DFT results

Task: estimate the PBE0@PBE result for ordered Cs<sub>0.75</sub>Rb<sub>0.25</sub>F (space group No. 65) (uniaxial strain ∥ [100]: +1.5%).
Answer: theoretical minimum direct energy gap 7.975 eV

Task: estimate the AM05 result for CrCuAs (space group No. 189) (remark: not the ground state; doubtful: it includes the strain energy of another functional's geometry).
Answer: enthalpy of formation 0.14 eV/atom